With HSE06, we obtain for Li2AuSb (space group F-43m, no. 216) a theoretical bandgap of 0.00 eV.

Calculations on Fe2Co2PtNi (space group P6mm, no. 183) (periodic 1/1 multilayer) with PBEsol+DMFT yield a theoretical bandgap of 0.00 eV.